atomic H on Ru(0001) / rev-vdW-DF2 / adsorbate net charge from Bader charge analysis: -0.26 e / work function change upon adsorption at one adsorbate per 1.02 nm²: 0.00 eV / top harmonic vibrational frequency of the adsorbed species: 1087 1/cm